First-principles data

At the DFT-PBEsol level, TaW2MoP4 (Pmm2) (remark: without LO-TO splitting) shows a highest Γ-point phonon frequency of 452 1/cm.